First-principles data

We ran HISS on the (100) surface of Cd2Zn3S4Se (Imm2) (3.9 Å film) and found that its theoretical smallest direct gap is 3.732 eV. We ran HSE06 on Li2BaAs2 (I4/mmm) and found that its theoretical smallest direct gap is 1.056 eV. We ran HSE06 on the (100) surface of Cs2PbCl2Br2 (I4/mmm) (8.4 Å film) and found that its theoretical smallest direct gap is 3.621 eV. We ran HISS+SOC on ScBi3Se6 (P21/m) and found that its theoretical smallest direct gap is 0.886 eV. We ran PBEsol on the Ca3STe2 (11-20) surface (P-3m1) (8.6 Å thick film) and found that its theoretical smallest direct gap is 1.959 eV. When the SrInClBr2 (010) surface (P2_1/m) (14.1 Å thick film) is calculated with r2SCAN, the theoretical smallest direct gap is 3.551 eV. When the NaCl-type lithium iodide (110) surface (4.2 Å thick film) is calculated with GW (G₀W₀@r2SCAN) (remark: doubtful), the theoretical smallest direct gap is 7.047 eV. As measured, bulk LiI (NaCl structure, Fm-3m) has a band gap of 6.1 eV. We ran HISS on RbLi2F3 (Immm) and found that its theoretical smallest direct gap is 10.64 eV. We ran sX-LDA on the ordered Mg0.5Hg0.5S (010) surface (Cm) (8.2 Å thick film) and found that its theoretical smallest direct gap is 2.442 eV. When the (100) surface of BaAgSeF (P4/nmm) (4.3 Å film) is calculated with optPBE-vdW, the theoretical smallest direct gap is 1.060 eV. When the ordered In0.8Ga0.2As0.8Sb0.2 (010) surface (Cm) (8.6 Å thick film) is calculated with HSE06, the theoretical smallest direct gap is 1.502 eV. When the AuAlS2 (110) surface (P2/c) (15.7 Å thick film) is calculated with HSE06, the theoretical smallest direct gap is 1.945 eV.